ordered In3Se1.5S2.5 (Cm, monoclinic) was studied in PET-MAD-S 1.6 (machine-learned potential), where its K_0 equals 57 GPa. Within MACE-MPA-0 (machine-learned potential), Fe3PtNi2 (Cmmm, orthorhombic) is found to have a K_0 of 180 GPa. Within PET-OMat-S (machine-learned potential), ordered Mg0.2Cd0.8S (I-4, tetragonal) is found to have a K_0 of 54 GPa. Within PET-OMat-S (machine-learned potential), FeSi2 (P42/mnm, tetragonal) is found to have a K_0 of 133 GPa. When FeSi2 (Cmce) is measured, the bulk modulus is 243.5 GPa. Within SevenNet-0 (machine-learned potential), Li3NbO4 (Pmn21, orthorhombic) is found to have a K_0 of 57 GPa. Within PET-OMat-S (machine-learned potential), Zr2MoSi6 (C222, orthorhombic) is found to have a K_0 of 140 GPa. Bi5SbS4Te5 (Cm, monoclinic) was studied in PET-OMat-S+D3(BJ) (machine-learned potential), where its K_0 equals 33 GPa. Within PET-OMat-S (machine-learned potential), Mo2CuAl3 (P63/mmc, hexagonal) is found to have a K_0 of 156 GPa. IrPd8 (I4/mmm, tetragonal) was studied in DFT (PBEsol), where its K_0 equals 222 GPa. Within PET-OMat-S (machine-learned potential), Au2CuAgS8 (P2) is found to have a K_0 of 36 GPa. Within DFT (PBEsol), SnGe5Se3Te3 (Cm, monoclinic) is found to have a K_0 of 44 GPa. ordered Ba1.5Sr1.5SnO (R-3m, rhombohedral) was studied in DFT (r2SCAN), where its K_0 equals 44 GPa. La2YGa6 (R-3m, rhombohedral) was studied in DFT (r2SCAN), where its K_0 equals 76 GPa. TaNb5W4Mo2 (I4mm, tetragonal) was studied in MACE-MPA-0 (machine-learned potential), where its K_0 equals 270 GPa. ThPbBr6 (P-31c, trigonal) was studied in MACE-MPA-0 (machine-learned potential), where its K_0 equals 13 GPa. Within PET-OMat-S (machine-learned potential), Ni3AgAl2 (P4/mmm, tetragonal) is found to have a K_0 of 143 GPa.